LiMg2Ga [Fm-3m] | r2SCAN meta-GGA | density: 2.88 g/cm³ | energy above competing phases: 2 meV/atom | cohesive energy: 2.16 eV/atom | states at Fermi level: 0.21 per eV per atom